First-principles data

Ni₂Al₃ [P3̄m1], diffusion of interstitial Ar, at the highest saddle for diffusion in three dimensions, Ar next to 4 Al and 3 Ni, host Ni/Al displaced off the lattice sites; r2SCAN; Bader charge on Ar: -0.22 e; Ar Bader volume: 17.8 Å³